Computed values

r²SCAN+U+rVV10 predicts that Co2NaKCl6 [#15] has a calculated band-gap energy of 3.49 eV.

HSE06 hybrid DFT gives PbRb2P4O12 [#82] a calculated band-gap energy of 6.58 eV.

HSE06 hybrid DFT gives Be2BO3I [#167] a calculated band-gap energy of 4.96 eV.

GW (G0W0 from r²SCAN) gives Ga7InO12 [#2] a calculated band-gap energy of 4.60 eV.

r2SCAN meta-GGA gives PbCdLi2 [#216] a calculated band-gap energy of 0.00 eV.

HSE06 hybrid DFT gives AlLiP2S6 [#15] a calculated band-gap energy of 3.68 eV.

HSE06 hybrid DFT predicts that Sn2YNaBr8 [#10] has a calculated band-gap energy of 3.39 eV.

HSE06 hybrid DFT predicts that Ac2PmRb3Se6 [#12] (remark: 4f levels left out) has a calculated band-gap energy of 3.08 eV.

HSE06 hybrid DFT gives AgUI6 [P-31m] a calculated band-gap energy of 1.47 eV.

HSE06 hybrid DFT gives YEr2TbN4 [#10] (remark: 4f levels left out) a calculated band-gap energy of 0.94 eV.

r2SCAN meta-GGA gives Zn3Pt2RhY3 [#189] a calculated band-gap energy of 0.00 eV.

r²SCAN+U predicts that VCs2F4 [#139] has a calculated band-gap energy of 2.89 eV.

HSE06 hybrid DFT gives CoAcSeO6 [#149] a calculated band-gap energy of 4.19 eV.

HSE06 hybrid DFT predicts that Mo2KSbO8 [#2] has a calculated band-gap energy of 3.41 eV.

r2SCAN meta-GGA predicts that Mg2Pt9Sn [P4/mmm] has a calculated band-gap energy of 0.00 eV.

HSE06 hybrid DFT gives Ge4Se9 [#29] a calculated band-gap energy of 2.28 eV.

HSE06 hybrid DFT gives SnCaGe2O6 [#15] a calculated band-gap energy of 2.57 eV.

HSE06 hybrid DFT predicts that PdY4TeSe2 [#10] has a calculated band-gap energy of 0.00 eV.

HSE06 hybrid DFT gives Np2UCs3S6 [#12] a calculated band-gap energy of 0.63 eV.

r²SCAN+rVV10 predicts that BiTl2SbS4 [#74] has a calculated band-gap energy of 0.00 eV.

HSE06 hybrid DFT predicts that Fe2Te4O11 [#14] has a calculated band-gap energy of 3.40 eV.

HSE06 hybrid DFT gives RbDySnCl6 [P312] (remark: 4f levels left out) a calculated band-gap energy of 4.79 eV.

HSE06 hybrid DFT predicts that ZnHg2BaF8 [#10] has a calculated band-gap energy of 3.65 eV.

HSE06 hybrid DFT predicts that YLaNa2O4 [#10] has a calculated band-gap energy of 5.34 eV.